Simulation summary

Within r2SCAN+rVV10, CsPt6Te2 (space group Fmmm) is found to have a theoretical density of 12.71 g/cm3, an E_hull (compound itself excluded from the hull) of 89 meV atom⁻¹, an atomisation energy per atom of 5.00 eV/atom and a Fermi-level density of states of 0.41 per eV per atom.
Within r²SCAN, Ba4ScZr2TaO12 (space group I4/mmm) is found to have a shear modulus G of 101 GPa and a Young's modulus of 251 GPa.
Within r2SCAN+U, with faces that a learned potential relaxed and DFT didn't, t-FeLiO₂ (space group Pna2₁) is found to have an E_form of a 5 nm particle from MLFF-relaxed slabs not re-relaxed in DFT of -1.811 eV/atom.
Fe₂SmSi₂ (space group I4/mmm) (non-spin-polarized) was studied in r²SCAN, where its mean atomic volume equals 15.2 Å3/atom.